Computed values

HSE06 run on GaSb3Se6 in P21/m finished: calculated band gap = 0.70 eV
DD-RSH-CAM with spin-orbit coupling run on diarsenic pentaselenide in Fdd2 finished: calculated band gap = 3.00 eV